r2SCAN run on Ti2MnO4 [Fd-3m] finished: K_0 = 176 GPa
r²SCAN+rVV10 run on RbCs2O [P-3m1], (01-12)-oriented surface finished: work function Φ = 2.14 eV
r²SCAN+U+rVV10 run on WOF4 [I4/m], (112)-oriented surface finished: γ_surf = 0.05 J m-2
PBEsol run on RhO2 [I4/m] finished: minimum plasma energy ħω_p over all directions = 0.89 eV, highest Drude plasma frequency along any direction = 1.16 eV, plasma frequency along the a axis = 0.89 eV, ω_p,b = 0.89 eV, c-axis plasma energy ħω_p = 1.16 eV, Fermi velocity (RMS average) = 0.89 10⁵ m/s
r2SCAN run on Nb2TaNa3O6 [P63/mmc], (0001)-oriented surface (remark: may be polar) finished: γ_surf = 1.08 J m-2
r²SCAN+rVV10 run on PaSiTe [I4/mmm] finished: formation enthalpy = -0.79 eV/atom
strained cells' stresses (r²SCAN+rVV10) run on NaGaBiSb3 [Pnma], temperature: 600, bands: hse06, carriers: electrons, doping: 19 finished: P-wave modulus (AMSET input) = 47 GPa
r²SCAN+D4 run on As2TeSe2 [R-3m] finished: formation enthalpy = -0.01 eV/atom
ensemble Monte Carlo (on r²SCAN's valleys corrected by HSE06) run on chalcopyrite MgSiP2 [I-42d] finished: 600 K electron drift velocity under an applied field of 100 kV/cm = 0.97 10⁷ cm/s
r2SCAN run on MoSi2CN3 [R3m] finished: K_0 = 99 GPa
r2SCAN run on AlCd2NaTe4 [I-42m] finished: net magnetic moment μ = 0.00 μB/atom
r²SCAN+rVV10 run on YCa2Si5 [Amm2] finished: net magnetic moment μ = 0.00 μB/atom
r²SCAN+D4 run on Li7I8 [C2] finished: formation enthalpy = -1.28 eV/atom
phonons alone in r²SCAN, at 300 K run on LiC6 [Cmmm] finished: electron mean free path λ at 300 K (r2SCAN) = 27.7 nm
r²SCAN, for one domain at 0 K run on rhombohedral NbNaO3 [R3c] finished: magnitude of d_33 along [001] = 15.7 pC/N
r²SCAN+rVV10 run on NH8In8PI10 [P1] finished: theoretical min. direct gap = 1.81 eV
r2SCAN run on ScYH [P63/mmc] finished: formation enthalpy = -0.33 eV/atom
r2SCAN run on Y2HfN3 [Immm] finished: formation enthalpy = -1.96 eV/atom
r²SCAN+rVV10 run on InAg [Pm-3m], (211)-oriented surface (remark: perhaps lowered by a distortion) finished: γ_surf = 0.56 J m-2
PBEsol run on Cu7Ge2 [P-62m], (10-11)-oriented surface finished: γ_surf = 1.08 J m-2
strained cells' levels (r²SCAN, without spin-orbit coupling) run on Na3HTe [Pnma] finished: DP constant for holes = 1.1 eV
r²SCAN+rVV10 run on AlGaCd2Sb2Te2 [Pm] finished: formation enthalpy = -0.35 eV/atom
r2SCAN run on Hf2AlSi2 [Immm], (010) surface finished: γ_surf = 1.51 J m-2
r2SCAN run on MoVNb2Se6 [P6322] finished: maximum magnetic moment on an individual atom = 2.34 Bohr magnetons, magnetic polarization J = 0.17 T, magnetic energy difference ΔE = E_other − E_FM (lowest-energy other order) = 6 meV per magnetic atom
r2SCAN run on Ag3YOIBr3 [P4/nmm] finished: V/N = 24.3 Å³/atom
HSE06 run on Ag2Zn2ThSiO4(AsO4)2 [I41/acd] finished: theoretical band-gap energy = 3.36 eV
r²SCAN+U run on TiAg2O3 [P-1] finished: ρ_calc = 6.42 g/cc, E_hull (compound itself excluded from the hull) = 12 meV/atom
r2SCAN run on V2WRe [P42/mmc] finished: net magnetic moment μ = 0.00 μB/atom
r²SCAN+rVV10 run on InMgSb [P4/nmm] finished: shear modulus = 18 GPa, elastic modulus (E) = 46 GPa
G0W0@r²SCAN run on Na5AgP6O18 [P1], gap: G0W0 finished: theoretical G0W0 direct quasiparticle gap = 7.04 eV
r²SCAN+rVV10 run on MgIn2S4 [C2/m] finished: net magnetic moment μ = 0.00 μB/atom
Boltzmann equation in r²SCAN+U run on FeAlB2O6 [R-3], temperature: 300 (remark: without scattering by spins) finished: mean phonon thermal conductivity κ_ph at 300 K calculated using r2SCAN with a Hubbard U correction = 21.0 W/m-K, lattice thermal conductivity along the least conductive direction at 300 K (BTE, r2SCAN+U) = 18.93 W/m-K, κ_L,max/κ_L,min at 300 K from the r²SCAN+U phonon BTE = 1.17